Formula; Space group; Case; Theory; Remark; Specific surface energy [J/m2]
AuInSeTe; R3m; (11-20) surface, 9.1 Å film; PBEsol+D3(BJ); doubtful: it includes the strain energy of another functional's geometry; 0.39